| Crystal | System | Functional | Remark | Result |
|---|---|---|---|---|
| a-SiO2 slab with 4.1 surface OH per nm² | reaction O-[C3H9Si]* + HfCp2Cl2 → O-Hf(C5H5)2Cl* + [C3H9Si]Cl (HfCp2Cl2 = dichlorobis(cyclopentadienyl)hafnium) at a full inhibitor layer of (dimethylamino)trimethylsilane (bound by SiMe3(NMe2) + H* → SiC3H9* + C2H7N; 2.8 per nm²), less one molecule per cell,, 1.45 nm² cell, gas at 10 Pa | transition-state theory on HSE06-D3(BJ)//r2SCAN+rVV10 | not checked against measurements; a higher saddle may lie on the way; one patch of a glass that a learned potential made; the slab has a lower form; with estimated vibrations | log10 of the site-normalized net reaction rate in s⁻¹ at 150 °C, with competing channels neglected -30.6; log10 of the site-normalized net reaction rate in s⁻¹ at 250 °C, with competing channels neglected -25.1; log10 of the site-normalized net reaction rate in s⁻¹ at 350 °C, with competing channels neglected -21.4 |
| reorganized amorphous InGaZnO4 surface with OH termination after HF adsorption to a coverage of 6.9 nm⁻² | 1.16 nm² cell | r2SCAN+rVV10 | a rebuilt layer, which a real surface needn't reach; one patch of a glass that a learned potential made | Q_Bader (mean, before modification) of surface Zn that ends up bonded to 1 added F 1.34 e; mean Bader charge of surface Zn bonded to 1 added F, after modification 1.37 e; pre-modification average Zn–O back-bond distance (bonds that remain unbroken) at surface Zn sites that bind 1 added F 2.011 angstrom; final mean length of surviving Zn–O back bonds at surface Zn coordinated by 1 added F 1.946 angstrom |